Calculated properties

YPdIn5 [P4/mmm] | r2SCAN meta-GGA | spectral width of the indefinite-permittivity range: 0.00 eV | average interband contribution to Im(ε) in the 800–2500 nm range: 32
ZnIn6Sn2 [C2/m] | r2SCAN meta-GGA | spectral width of the indefinite-permittivity range: 0.00 eV | average interband contribution to Im(ε) in the 800–2500 nm range: 102
Sc5AuAl4 [P4/mmm] | r2SCAN meta-GGA | spectral width of the indefinite-permittivity range: 0.00 eV | average interband contribution to Im(ε) in the 800–2500 nm range: 30
PtCu15Zn4 [P4/mmm] | r2SCAN meta-GGA | spectral width of the indefinite-permittivity range: 0.00 eV | average interband contribution to Im(ε) in the 800–2500 nm range: 27